Computed values

Within r2SCAN+rVV10, the band of the rock of SiH3 bonded to Ge (2 modes per cell) at the reacting site after the step Si2H6(g) → SiH3* + SiH3* (at neighbouring atoms of two dimers in one row (bare Si and bare Ge)) on otherwise H-terminated Si(001)-2×1 (2.4 nm² cell) (remark: the product may have lower forms) is found to have an intensity-weighted band centre (harmonic) of 509 cm-1 and a vibrational wavenumber in the harmonic approximation with hydrogen exchanged for deuterium of 381 cm-1.
Within r²SCAN, the fluorine–boron complex (F(O)–B(Si)) in quartz (SiO2) (space group P3_221, #154) (charge 0, C1 symmetry, local vibrational mode: the 3rd highest of 5, in a phonon gap) (remark: its lab check passed, but had no case like this) is found to have a wave number within the harmonic approximation of 936 cm-1 and an ω_harm (defect B: ¹¹B → ¹⁰B) of 943 cm-1.
Within RPBE at r2SCAN's lattice, the hydrogen–titanium complex (H(i)–Ti(Si)) in β-Si3N4 (charge 0, Cs symmetry, local vibrational mode: the 2nd highest of 3, a bend or wag of H across its bond to N) (remark: may lie within the host's longitudinal optical band) is found to have a wave number within the harmonic approximation of 1118 cm-1.
The band of the antisymmetric Mo-O stretch of O bonded to Hf and Mo (mixed with the bend of OH bonded to two Hf; 3 modes per cell) at the reacting site after the step O-H* + MoO2Cl2 → O-MoO2Cl* + HCl on hydroxyl-terminated monoclinic HfO2(-111) with 2.3 terminal and 2.3 bridged OH per nm² (1.3 nm² cell) was studied in GGA-PBEsol (remark: such values missed their lab check in r2SCAN+rVV10; the product may have lower forms), where its intensity-weighted band centre (harmonic) equals 852 cm-1.